First-principles data

r2SCAN meta-GGA gives CuPt-ordered InGaSb2 (R3m) a formation energy of -0.2 eV per atom.

vdW-DF-cx gives TiIrO4 (Cmmm) a formation energy of -2.1 eV per atom.

GGA-PBE gives Sc5AlIn2N8 (P2) (remark: doubtful: it includes the strain energy of another functional's geometry) a formation energy of -1.2 eV per atom.

GGA-PBEsol gives Pd4SiGe3 (P2_1/m) a formation energy of -0.5 eV per atom.

MACE-MPA-0+D3(BJ) (machine-learned potential) gives Hf4ZrS10 (C2/m) a formation energy of -1.7 eV per atom.

DFT-LDA predicts that HfSeTe (P3m1) (remark: doubtful: it includes the strain energy of another functional's geometry) has a formation energy of -1.1 eV per atom.

GGA-PBEsol predicts that Ga5As4Sb (Cm) has a formation energy of -0.3 eV per atom.

When TiRh (phase not stated) is measured, the formation enthalpy is -143 kJ/mol, or -0.741 eV/atom (calorimetry at 1400 K, high-temperature mixing calorimetry). PET-MAD-S 1.6 (machine-learned potential) gives TiRh (P-6m2) a formation energy of -0.6 eV per atom.